Computed values

When Pt3Pd2Ge2Si3 (Cmmm) is calculated with PBE, the density of electronic states g(E) within roughly 0.2 eV on either side of the Fermi level is 0.360 states/eV per atom.

We ran PBEsol on a sheet of AlNbSe2Te2 and found that its WF is 4.95 eV.

We ran LDA on BaNi2PbSi (I4mm) and found that its mean atomic volume is 20.3 Å3/atom.

When Hg2STe (P3m1) is calculated with r²SCAN, the lattice constant a is 4.429 Å, the lattice constant c is 14.47 Å, the mass density is 7.576 g cm⁻³, the mean nearest-neighbour (NN) spacing is 2.665 Å, the shortest Te nearest-neighbour distance is 2.794 Å and the maximum first-shell Te–neighbour separation r_max is 2.843 Å.

We ran r²SCAN on TaNb3C2N2 (I4/mmm) (-0.5% biaxial strain in the (001) plane) and found that its mean atomic volume is 10.9 Å3/atom.

We ran PBE on a sheet of VSnSe4 (-1% uniaxial strain along a shortest lattice vector) and found that its WF is 5.34 eV.

We ran PBE on Cd6Se5Te (P3m1) and found that its mean atomic volume is 30.8 Å3/atom.

When a sheet of Ge2SeTe is calculated with LDA, the electron affinity χ is 3.99 eV.

When Pb3Ti2S7 (I4/mmm) (on the lattice of Pb3Zr2S7) is calculated with r²SCAN, the density of electronic states g(E) within roughly 0.4 eV on either side of the Fermi level is 0.164 states/eV per atom.

When sodium orthovanadate (I-42m) is calculated with PBE, the low-frequency dielectric constant is 5.5.

We ran PBE on 211 MAX phase vanadium aluminum carbide (pressurized to 3 GPa) and found that its mean atomic volume is 11.9 Å3/atom.

When Al12NbTa2Ti (Pmmm) (shear strain of +2.25% between the [010] and [001] directions) is calculated with LDA, the density of electronic states g(E) within roughly 0.4 eV on either side of the Fermi level is 0.250 states/eV per atom.